Crystal & Case & Theory & Mean C–Si distance over 3 neighbors of the defect C atom in a 64-site cell with one k-point [Å] \\
\hline
silicon-I & complex formed by a substitutional gallium dopant and the carbon interstitial, charge state -1, Cs symmetry & PBEsol at r2SCAN's lattice & 1.796 \\